formula & space group & system & theory & distance between palladium and its closest atom in the bulk, charge 0 [Å] & q_Löwdin(Pd), bulk, defect charge 0 [e] & ΔV$_{rel}$ (bulk, q = 0) [Å3] \\
\hline
Ge & Fd-3m & Pd on Ge's site at the perfect screw dislocation, Burgers vector 1/2⟨110⟩, line along ⟨110⟩, core structure: glide set, reconstructed with a double period, one defect per 16.1 Å of line & r²SCAN & 2.40 & 0.40 & -1.5 \\